First-principles data

underdense amorphous InGaZnO4 of density 4.75 g/cm³, O atom (bonded to 1 In, 1 Ga and 2 Zn; 3.85 Å from the defect) at interstitial H (charge +1; as a hydroxyl; nearest metals Ga at 2.4 Å, In at 2.7 Å, Zn at 2.9 Å, In at 2.9 Å and Zn at 3.2 Å) by r²SCAN (remark: such values missed their lab check; a learned potential made the glass) -> NQCC C_Q for ¹⁷O 2.76 MHz, asymmetry parameter of the nuclear quadrupole interaction 0.86